Within PBE0-D3(BJ)/SMD//B3LYP-D4, the oxidation of the Ge–Si bond in SiGe (modeled by the cluster Ge(SiH3)3-SiH3) by H2O2 combined with HCl in aqueous solution (3 extra explicit H2O, preassociated etchant at 1 mol/L, concerted oxidation) (remark: this method missed its lab check; ωB97M-V's barriers for Ge and SiGe are far above those from measured etch rates) is found to have a largest free energy barrier at 25 °C measured from the reactants or any preceding minimum of 121.1 kJ/mol and a log₁₀(k_TST/s⁻¹) per bond (25 °C, [preassociated etchant] = 1 M) of -8.4. Within r2SCAN+rVV10, the band of the rock of CH3 bonded to N (the 2nd highest in wavenumber of 3 such; 3 modes per cell) at the reacting site after the step O-H* + Hf(NMe2)4 → O-Hf(NMe2)3* + HNMe2 on AlN(10-10) passivated with one OH group on every outermost Al and one H atom on every outermost N (simulation cell of 0.9 nm²) (remark: noisy force constants; the product may have lower forms) is found to have an intensity-weighted average harmonic wavenumber of 1146 cm⁻¹ and a harmonic frequency of the deuterated isotopologue (D replacing H) of 922 cm⁻¹. Within LAK on r2SCAN geometries, an O atom (bonded to 1 In and 3 Zn; 2.95 Å from the defect) at an O vacancy holding two H (charge +2; as one H on metal and a hydroxyl; the missing O was bonded to 2 In, 1 Ga and 1 Zn; nearest metals In at 2.2 Å, Zn at 2.2 Å, In at 2.3 Å, Ga at 2.3 Å and In at 3.4 Å) in amorphous 5:1:3 indium-gallium-zinc oxide (remark: such values missed their lab check; a learned potential made the glass) is found to have an oxygen-17 quadrupolar coupling C_Q of 1.43 MHz. Argon diffusing interstitially in TiSi (Pnma) (along the fastest direction [010], Ar pressure of 1 bar, assuming a dilute solution and no compound formation) was studied in PBEsol + harmonic transition-state theory on rescaled r2SCAN geometries and vibrations (remark: not checked against measurements; the small cell strains the interstitial, raising its energy; the small cell strains the saddle, raising its energy; one hop wasn't confirmed by a DFT saddle, so a barrier may be higher), where its log10 P (permeability in atoms/m/s, T = 100 °C) equals -135.2, its log10 P (permeability in atoms/m/s, T = 400 °C) equals -68.1 and its log10 P (permeability in atoms/m/s, T = 800 °C) equals -37.0. The reaction Mg* + Cl* + Hdmae(g) → Mg(dmae)* + HCl(g) (dmae = 2-dimethylaminoethoxide) at a top Mg atom (originally bonded to 5 Cl) on MgCl2 (10-14) (cell area 1.56 nm²) was studied in r2SCAN+rVV10 (remark: not checked against measurements), where its reaction energy for uptake of the ligand equals -0.70 eV. Within r2SCAN meta-GGA, a nitrogen–silicon defect pair (N_{O}–Si_{Hf}) in HfZrO4 (Pc) (polar o-phase, alternating Hf/Zr (001) layers, q = -1, 4-coordinate O site, defect point group C1) is found to have a ⟨d(Si–O)⟩ over 2 O neighbors of the defect Si of 1.641 Å, a d(N–Si) at the defect of 1.674 Å and a total spin magnetic moment of 0 μB. The argon interstitial (Ar_{i}) in Mo3Si (Pm-3n) (most stable position, Ar coordination: 3 Mo + 2 Si) was studied in r2SCAN meta-GGA, where its Bader charge on Ar equals -0.49 e and its QTAIM atomic basin volume of Ar equals 12.3 Å^3. A silicon dopant on an oxygen site (Si_{O}) in β-Ga2O3 (C2/m) (3-coordinated O site next to two Ga_tet, uncharged, Si off-site in the optimized geometry) was studied in r2SCAN meta-GGA, where its on-site force constant of Si along the softest direction equals 21.0 eV/Å², its on-site IFC of Si (intermediate axis) equals 21.9 eV/Å² and its on-site force constant of Si along the stiffest direction equals 26.2 eV/Å².